DFT results

We ran N12 on tetragonal neodymium cuprate [I4/mmm, #139] and found that its calculated E_gap is 0.0 eV.